crystal  symmetry  case  functional  remark  work function φ [eV]
CoGe  Pnma  (100) surface, 10.7 Å film  HSE  doubtful  4.6
Zn<sub>5</sub>CuAg<sub>4</sub>  P4/mmm  (101) slab, 11.5 Å film  r²SCAN  -  4.3
TaPt2S2Se4  Cm  sheet, 2 layers  rVV10  doubtful  5.1
AuCu3In  Imma  (100) surface, 8.2 Å film  HSE  -  4.4